GGA-PBEsol gives the band of the bend of OH bonded to Si (the highest in wavenumber of 3 such; one mode per cell) at the reacting site before the step O-H* + SiMe3(NEt2) → O-SiMe2(NEt2)* + CH4 on OH-terminated amorphous SiO2 (4.1 OH nm⁻²) (slab model with a cell area of 1.5 nm²) (remark: such values missed their lab check in r2SCAN+rVV10; one small patch, and a learned potential made the glass) a harm. freq. of 1176 cm⁻¹.

rev-vdW-DF2 gives the band of the bend of CH bonded to two C and Ru (mixed with the C-C stretch of CH bonded to two C and Ru; the 4th highest in wavenumber of 6 such; 2 modes per cell) at the reacting site after the step RuCp2 → Ru(C5H5)* + C5H5* on bare Ta(110) (1.2 nm² cell) (remark: such values missed their lab check in r2SCAN+rVV10; the product may have lower forms) a mean harmonic wavenumber weighted by IR intensity of 991 cm⁻¹.

rev-vdW-DF2 gives the band of the skeletal bend at CH bonded to two C and two Mo (mixed with the Mo-C stretch of CH bonded to two C and Mo; the lower in wavenumber of 2 such; 2 modes per cell) at the reacting site after the step aniline → NHPh* + H* (aniline dissociates at a bond to H) on bare Mo(110) (1.1 nm² cell) (remark: such values missed their lab check in r2SCAN+rVV10; the product may have lower forms) a mean harmonic wavenumber weighted by IR intensity of 501 cm⁻¹.

RPBE at r2SCAN's lattice predicts that a complex of Al-site C and Al-site Ge in α-Al2O3 (space group #167) (charge 0, C3 symmetry, local vibrational mode: the only one) (remark: its lab check passed, but had no case like this) has a harm. freq. of 949 cm⁻¹.

rev-vdW-DF2 predicts that the band of the antisymmetric Ge-H stretch of GeH3 bonded to Si (one mode per cell) at the reacting site after the step GeH4(g) → GeH3* + H* (at the two atoms of one dimer (bare Si and bare Sn)) on clean Si(001)-2×1 (2.4 nm² cell) (remark: the product may have lower forms) has a harm. freq. of 2070 cm⁻¹.

GGA-PBEsol predicts that the band of the antisymmetric Ir-N stretch of NH2 bonded to two Ir (2 modes per cell) at the reacting site after the step N2H4 → NH2* + NH2* (N2H4 dissociates at its N-N bond) on clean (111) surface of iridium (slab model with a cell area of 1.0 nm²) (remark: such values missed their lab check in r2SCAN+rVV10; the product may have lower forms) has a mean harmonic wavenumber weighted by IR intensity of 396 cm⁻¹.

rev-vdW-DF2 predicts that the band of the bend of OH bonded to Ga and In (the higher in wavenumber of 2 such; one mode per cell) at the reacting site before the step O-H* + O-SiMe2(NMe2)* → (O)2SiMe2* + HNMe2 (earlier: SiMe2(NMe2)2 binds at O-H and loses NMe2 as HNMe2) on OH-terminated amorphous InGaZnO4 (6.9 OH nm⁻²) (slab model with a cell area of 1.2 nm²) (remark: such values missed their lab check in r2SCAN+rVV10; one small patch, and a learned potential made the glass) has a harm. freq. of 1297 cm⁻¹.

GGA-PBEsol gives the band of the skeletal bend at N bonded to two C and two Ru (mixed with the skeletal bend at Ru bonded to N and 9 Ru; the 3rd highest in wavenumber of 3 such; one mode per cell) at the reacting site before the step NMe2* → NMe* + CH3* (earlier: NMe2 is adsorbed alone) on clean (0001) surface of ruthenium (slab model with a cell area of 1.0 nm²) (remark: such values missed their lab check in r2SCAN+rVV10) a harm. freq. of 302 cm⁻¹.

GGA-PBEsol gives the band of the antisymmetric Hf-O stretch of OH bonded to two Hf (mixed with the symmetric Hf-O stretch of OH bonded to two Hf; 2 modes per cell) at the reacting site before the step O-H* + HfCl4 → O-HfCl3* + HCl on OH-terminated monoclinic HfO2(001) (7.6 bridging OH nm⁻²) (slab model with a cell area of 1.1 nm²) (remark: such values missed their lab check in r2SCAN+rVV10; less sure, as it couples to atoms that were held) a mean harmonic wavenumber weighted by IR intensity of 507 cm⁻¹.

GGA-PBEsol gives the band of the O-H stretch of OH bonded to Ga (2 modes per cell) at the reacting site after the step O-H* + MoO2Cl2 → O-MoO2Cl* + HCl on (110) surface of GaAs with one OH group bonded to each outermost gallium and one hydrogen atom to each outermost arsenic (slab model with a cell area of 1.4 nm²) (remark: the product may have lower forms) a mean harmonic wavenumber weighted by IR intensity of 3678 cm⁻¹.

r2SCAN+rVV10 predicts that the band of the twist of NH2 bonded to Hf and Si (mixed with the rock of NH2 bonded to Hf and Si; the lower in wavenumber of 2 such; 2 modes per cell) at the reacting site after the step N-HfCl3* + N2H4 → N-HfCl2(NHNH2)* + HCl (earlier: HfCl4 binds at N-H and loses Cl as HCl) on β-Si3N4(0001) with 6.0 NH2/nm² and 6.0 NH/nm² (slab model with a cell area of 1.5 nm²) (remark: such values missed their lab check in r2SCAN+rVV10; the product may have lower forms) has a mean harmonic wavenumber weighted by IR intensity of 885 cm⁻¹ and a harmonic vibrational frequency upon H-to-D isotopic substitution of 716 cm⁻¹.

rev-vdW-DF2 gives the band of the antisymmetric C-H stretch of CH3 bonded to Si (the 2nd highest in wavenumber of 3 such; 2 modes per cell) at the reacting site after the step SiMe3(NMe2) → SiMe3* + NMe2* on bare GaN(10-10) surface with no adsorbates (slab model with a cell area of 1.0 nm²) (remark: the product may have lower forms) a mean harmonic wavenumber weighted by IR intensity of 3009 cm⁻¹.